Simulation summary

Compound & Space group & Method & Result \\
\hline
Ba₂AgAs₃ & Fmmm, #69 & r2SCAN+rVV10 & Drude plasma energy ħΩ_p 2.39 eV; rms band velocity at the Fermi level 4.68 ×10⁵ m/s; resistivity–mean free path product (ρλ) 42.9 ×10⁻¹⁶ Ω m²; minimum plasma frequency 1.24 eV; largest principal value of ωp 3.07 eV; resistivity–mean free path product along the best axis 28.2 ×10⁻¹⁶ Ω m² \\
CsTi₃Si₂O(PO₄)₆ & C2/c, #15 & HSE06 & theoretical bandgap 1.49 eV \\
FeIrAl₂ & I4/mmm, #139 & r2SCAN & total spin moment (SOC included) 0.86 μB per formula unit \\
Cu₂NiO₄ & Fdd2, #43 & r2SCAN+U & occupation n_3d per Cu atom 9.1; VBM-referenced center of mass of the occupied Cu 3d partial DOS -4.20 eV; occupation n_3d per Ni atom 8.1; VBM-referenced center of mass of the occupied Ni 3d partial DOS -2.96 eV; occupation n_2p per O atom 5.0; VBM-referenced center of mass of the occupied O 2p partial DOS -3.14 eV \\
RbMg2Cd2Sb3 & Pmmm & r2SCAN+rVV10 & average electron effective mass 0.17 m₀ \\
NdYCu₂O₄ & P3̄m1, #164 & r2SCAN & energy separation between the two highest valence bands 0.00 eV \\
Sc₄CoRh₂ & R3̄m, #166 & r2SCAN + SOC & magnetocrystalline anisotropy coefficient 0.13 MJ/m³; MCA energy 0.10 meV per magnetic atom \\
CrFe2CoP2 & Pmc21 & r2SCAN & rigidity modulus 98.2 GPa; modulus of elasticity 242 GPa; Poisson's ratio 0.23; density 6.94 g/cc; bulk modulus under hydrostatic loading 151 GPa; universal anisotropy index A^U 0.14 \\